[PET-MAD (a learned potential)] Si migration along O-Si⁴⁺-O in amorphous SiO₂ (model A, around site 80, Si-O-Si angles 138° and 171°): formation energy relative to the atom in crystalline Si = 3.74 eV, energy change in the hop = 0.204 eV